Computed values

- Ag3NiCo3Ru (P1), P1 chemical order, 43% hetero-pairs: PBEsol mass density 10.38 g/cm³, nearest-neighbor distance averaged over all atoms 2.472 Å, a 4.860 Å, unit-cell parameter b 5.245 Å, lattice constant c 8.913 Å